Q: What does DFT-PBEsol give for a Cd_Sb center in Au5Sb (R32, No. 155) (1/4 substitution)?
A: The average DOS within approximately ±0.4 eV of the Fermi level is 0.296 states/eV per atom.

Q: What does DFT-PBEsol give for a neutral V_Al center (next to 2 Co, 4 Rh and 2 Ru) in RuRhCoAl3 (Amm2, No. 38) (24-atom supercell)?
A: The average DOS within approximately ±0.4 eV of the Fermi level is 0.590 states/eV per atom.

Task: estimate the DFT (LDA) result for a neutral Y_Al center in cubic Laves phase yttrium dialuminide (24-atom supercell).
Answer: average DOS within approximately ±0.4 eV of the Fermi level 0.584 states/eV per atom

Task: estimate the DFT-PBEsol result for a Zr_Ti center in HfTi2N3 (I4/mmm, No. 139) (10% Zr doping).
Answer: average DOS within approximately ±0.4 eV of the Fermi level 0.370 states/eV per atom